First-principles data

MgZn2Be3As3H3 in R3 was studied in SOGGA (remark: doubtful: the cell and its end members may not have kept one structure), where its formation energy referenced to the P3m1 phases of MgBeAsH and ZnBeAsH equals 8.195 meV per atom.